ordered In0.5Ga0.25Al0.25Sb (Pmm2, #25) / PBEsol+D3 / volume per atom: 31.5 Å³ per atom
Sc2O3 (R-3c, #167), under uniaxial strain of -3% in the [1-100] direction, other dimensions fixed / PET-OMat-S (machine-learned potential) / softest optical mode frequency at q = 0 (negative if unstable): 198.4 1/cm
CsPbBrCl2 perovskite (P4/mmm, #123), under biaxial strain of -1% in the (100) plane / MACE-MPA-0 (machine-learned potential) / volume per atom: 39.2 Å³ per atom
HgZrCO (P3m1, #156) / mBJ / effective mass of electrons: 0.49 m_e
TaSi (P63/mmc, #194) / LDA (remark: doubtful) / average Fermi velocity: 3.855 10⁵ m/s
ordered Hf0.5Zr0.5GeO4 (P422, #89), under biaxial strain of +1.2% in the (001) plane / PET-OMAD-S (machine-learned potential) / volume per atom: 10.3 Å³ per atom
Sr2AlTaO6 (P4/mmm), +2.4% shear strain between [001] and [100] / PET-OMat-S (machine-learned potential) / elastic strain energy: 2.432 meV per atom / shear stress: 2.627 GPa
SbVSe4 (P-6m2), spins alternating (10-10) planes / PBE+D3(BJ) / electronic density of states near the Fermi level (within about 0.4 eV): 0.640 states/eV per atom / maximum spin magnetic moment on a single atom: 0.469 μB / energy difference E − EFM (reference initialized as FM): 67.07 meV per V atom
ordered CdS0.5Se0.25Te0.25 (P3m1, #156) / MACE-MPA-0 (machine-learned potential) / volume per atom: 29.8 Å³ per atom
Sc2AgCuCl8 (P-4), +3% biaxial strain in the (110) plane / PBEsol / calculated direct gap Eg,dir: 2.161 eV
ordered Mg0.5Zn0.5O (R-3m, #166) / PET-OMat-S (machine-learned potential) / volume per atom: 9.9 Å³ per atom
MnBi (P63/mmc, #194), at 6 gigapascals / revTPSS / magnetic moment per atom: 1.67 μB/atom; vs expt.: MnBi (low-temperature phase, P63/mmc) at ambient pressure: saturation moment per atom = 1.98 μB
Mn3Co (P4/mmm, #123), under biaxial strain of +3% in the (001) plane / PBE (remark: doubtful) / volume per atom: 12.1 Å³ per atom
trigonal LaSc3B4O12, -3% strain applied along the [1-100] axis / PET-OMat-S (machine-learned potential) / elastic strain energy: 4.675 meV per atom / uniaxial tensile stress (negative in compression): -4.521 GPa
KLaSn2O6 (P4/mmm, #123), under biaxial strain of +2.4% in the (001) plane / PBEsol / volume per atom: 13.9 Å³ per atom
orthorhombic ZnSiN2, -2% strain applied along the [001] axis / PBEsol / hole effective mass (harmonic mean over directions): 1.086 m_e / elastic strain energy: 5.281 meV per atom / uniaxial tensile stress (negative in compression): -7.785 GPa